[HSE06+BSE] La2HfO5 [C2/c]: index of refraction n at a wavelength of 589 nm accounting for electron-hole attraction = 2.127
[HSE06+BSE] ordered Mg0.75Zn0.25Se [Amm2]: index of refraction n at a wavelength of 589 nm accounting for electron-hole attraction = 2.465
[HSE06+BSE] ordered CaS0.5Se0.5 [R-3m]: index of refraction n at a wavelength of 589 nm accounting for electron-hole attraction = 2.490
[HSE06+BSE] ordered Ge0.5Si0.5O2 [Cmmm], +2% biaxial strain parallel to (001), zero out-of-plane strain: index of refraction n at a wavelength of 589 nm accounting for electron-hole attraction = 1.979
[HSE06+BSE] AlN [Fm-3m], at 20 GPa: index of refraction n at a wavelength of 589 nm accounting for electron-hole attraction = 2.331; vs measured: AlN (P63mc) at ambient pressure: refractive index 2.1 (infrared)
[HSE06+BSE] ordered BeS0.5Se0.5 [P-4m2], uniaxial ε_[110] = +1.6%, ε_⊥ = 0: index of refraction n at a wavelength of 589 nm accounting for electron-hole attraction = 2.554
[HSE06+BSE] FrKBr2 [R-3m], on the lattice of FrKCl2: index of refraction n at a wavelength of 589 nm accounting for electron-hole attraction = 1.869
[HSE06+BSE] davemaoite (CaSiO3) [Pm-3m], (110) in-plane biaxial strain of +1.5%: index of refraction n at a wavelength of 589 nm accounting for electron-hole attraction = 1.947; vs measured: unstrained CaSiO3 (phase not stated): refractive index 1.62
[HSE06+BSE] chalcopyrite-type CuPN2, uniaxial ε_[001] = -3.6%, ε_⊥ = 0: index of refraction n at a wavelength of 589 nm accounting for electron-hole attraction = 2.430
[HSE06+BSE] GaAsO3 [R3m]: index of refraction n at a wavelength of 589 nm accounting for electron-hole attraction = 2.108
[HSE06+BSE] CaAl2Se4 [I-42m]: index of refraction n at a wavelength of 589 nm accounting for electron-hole attraction = 2.455
[HSE06+BSE] ScAl2N3 [Immm]: index of refraction n at a wavelength of 589 nm accounting for electron-hole attraction = 2.568
[HSE06+BSE] ordered Mg0.75Zn0.25O [I4/mmm]: index of refraction n at a wavelength of 589 nm accounting for electron-hole attraction = 1.885
[HSE06+BSE] ordered Ga0.5Al0.5N [P3m1], +2.4% biaxial strain parallel to (10-10), zero out-of-plane strain: index of refraction n at a wavelength of 589 nm accounting for electron-hole attraction = 2.367
[HSE06+BSE] BaZn2MgSi2O8 [P-3]: index of refraction n at a wavelength of 589 nm accounting for electron-hole attraction = 1.895
[HSE06+BSE] RaZrO3 [Pm-3m]: index of refraction n at a wavelength of 589 nm accounting for electron-hole attraction = 2.206